We ran TASK on Cu₃NCl₂I in Pm and found that its theoretical VBM–CBM gap is 0.00 eV.